DFT results

(100)-oriented RbKSb2S4 surface in C2, 15.2 Å thick
functional: r2SCAN+D3(BJ)
EA: 2.58 eV